DFT results

Q: What does PBE give for FeCoNi in I4mm, tetragonal (-2% biaxial strain in the (100) plane)?
A: The calculated band-gap energy is 0.00 eV.

Q: What does PET-OMat-S (machine-learned potential) give for VW2N3 in R32, rhombohedral (+2.4% biaxial strain in the (0001) plane)?
A: The strain energy per atom is 23.57 meV per atom and the mean in-plane stress σ∥ (positive = tensile) is 15.36 GPa.

Q: What does revPBE give for ordered W0.125Mo0.875N in Cm, monoclinic?
A: The calculated band-gap energy is 0.00 eV.

Q: What does PBE+D3(BJ) give for a 2D slab of Bi3Sb3SeS2Te6 (-1.6% biaxial strain in its plane) (remark: doubtful)?
A: The conduction band minimum below the vacuum level is 3.89 eV.

Task: estimate the MACE-MPA-0 (machine-learned potential) result for NbCo2Al in P4/mmm, tetragonal.
Answer: lowest optical phonon frequency at Γ (imaginary shown as negative) 129.0 cm-1

Task: estimate the LDA result for CaOsO3 in I4/mcm, tetragonal (remark: doubtful: it includes the strain energy of another functional's geometry).
Answer: formation energy -2.06 eV atom⁻¹

Task: estimate the PBE result for ScBi2TiO6 in R3, rhombohedral.
Answer: formation energy -2.18 eV atom⁻¹

Task: estimate the SCAN result for Sn2Pb3Si3 in Pm, monoclinic (-2.4% biaxial strain in the (001) plane).
Answer: mean density of states in a window of roughly ±0.2 eV centred on EF 0.399 states/eV per atom

Q: What does PBEsol give for FeNiO2 in C2/m?
A: The maximum spin magnetic moment on a single atom is 3.308 μB.

Q: What does PBE give for Fe2AlB2 in Cmmm (+1.6% biaxial strain in the (001) plane)?
A: The largest Al–ligand distance in the first coordination shell is 2.317 Å and the strain perpendicular to the (001) plane is -1.238 %.

Task: estimate the HSE06@PBE result for Sr2PbHfO6 in Pmm2, orthorhombic.
Answer: calculated minimum direct energy gap 2.452 eV

Task: estimate the LDA result for PbSc2TiO6 in R32, rhombohedral (at 6 GPa).
Answer: mh* (harmonic average over directions) 4.132 m0

Task: estimate the EAM (force field) result for Zr3Ta2 in P3m1 (remark: doubtful: it relaxed to a cell whose proportions differ from the given one's by over 8%).
Answer: lowest optical phonon frequency at Γ (imaginary shown as negative) 19.42 cm-1

Task: estimate the PBE result for Bi2FeAlO6 in R3 (+1.5% biaxial strain in the (0001) plane).
Answer: calculated band-gap energy 0.93 eV

Task: estimate the PBE result for SrCo2O3 in Cmmm, orthorhombic (+1.6% biaxial strain in the (010) plane).
Answer: largest Co–ligand distance in the first coordination shell 1.950 Å and strain perpendicular to the (010) plane -0.983 %

Task: estimate the PBEsol result for NdVO3 in Pm-3m, cubic (at 4.5 GPa).
Answer: magnetization M 0.71 Bohr magnetons per atom

Task: estimate the r2SCAN result for Hg2CuTi-type Ti2CoSi (+1% biaxial strain in the (001) plane).
Answer: maximum spin magnetic moment on a single atom 1.414 μB

Task: estimate the r2SCAN+rVV10 result for ordered Sn0.5Si0.5O2 in R-3m, rhombohedral (at 4 GPa).
Answer: effective mass of electrons 0.59 m0

Task: estimate the LDA result for PbTiCSn in Pmm2, orthorhombic (at 3 GPa).
Answer: mean density of states in a window of roughly ±0.2 eV centred on EF 0.547 states/eV per atom

Task: estimate the SCAN result for MgPb2S2Se in Immm (remark: doubtful: it includes the strain energy of another functional's geometry).
Answer: formation energy -0.85 eV atom⁻¹

Task: estimate the MACE-MPA-0 (machine-learned potential) result for BaRuO2S in P4/mmm, tetragonal.
Answer: stiffness matrix element C11 162.0 GPa, stiffness matrix element C12 165.2 GPa, stiffness matrix element C13 63.20 GPa, stiffness matrix element C33 100.6 GPa and stiffness matrix element C44 30.23 GPa

Q: What does MACE-MPA-0 (machine-learned potential) give for Au2SiP2 in Cmcm, orthorhombic?
A: The mean atomic volume is 19.9 A^3/atom.

Q: What does HSE06@PBE give for β-GaS in P63/mmc, hexagonal (+2% biaxial strain in the (0001) plane, other dimensions held)?
A: The calculated band-gap energy is 2.00 eV.
When unstrained GaS (P63/mmc) is measured, the band gap is 2.4 eV (approximate).

Q: What does PBE give for Sn2GeSiTe8 in Pmmm?
A: The formation energy is 0.19 eV atom⁻¹.

Q: What does PET-OMat-S (machine-learned potential) give for Na2BaNBr in P4/mmm?
A: The lowest optical phonon frequency at Γ (imaginary shown as negative) is 33.47 cm-1.

Q: What does PBEsol give for SrBaPb2S6 in I-42m (at 1 GPa) (remark: doubtful)?
A: The mean density of states in a window of roughly ±0.2 eV centred on EF is 0.073 states/eV per atom.

Q: What does LDA give for Ti5CN4 in R-3m, rhombohedral (on the lattice of Hf5CN4)?
A: The mean nearest-neighbour (NN) spacing is 2.231 Å and the avg. NN distance at the Ti site (6 neighbors) is 2.245 Å.

Task: estimate the SevenNet-0 (machine-learned potential) result for ordered Cd0.5Zn0.5S in P3m1, trigonal.
Answer: mean atomic volume 23.1 A^3/atom

Q: What does r2SCAN give for Sr2AlTaO6 in P4/mmm?
A: The calculated band-gap energy is 1.42 eV.

Q: What does optB88-vdW give for K2CuAs in Cmcm, orthorhombic?
A: The mean atomic volume is 27.4 A^3/atom.

Task: estimate the r2SCAN+D3(BJ) result for Sr6GaN5 in P63/mcm.
Answer: bulk modulus B 69 GPa

Task: estimate the r2SCAN result for a 2D slab of GaAsP2 (remark: doubtful).
Answer: conduction band minimum below the vacuum level 5.32 eV